At the one-shot HSE06 on r²SCAN+rVV10 orbitals and geometries level, a free-standing (110) film of 4 cation layers cut from non-polar orthorhombic (Pbcn) Hf0.5Zr0.5O2 (indexed on a 5.0 × 5.7 × 5.2 Å cell, Hf and Zr in alternate planes, with 2 H2O taken up on each face per 39 Å² cell) (remark: not checked against measurements) shows an energy relative to the bulk monoclinic (P21/c) phase and free H2O at 0 K of 82.8 meV per cation and an energy of the crystal that it was cut from relative to the bulk monoclinic (P21/c) phase of 82.6 meV per cation.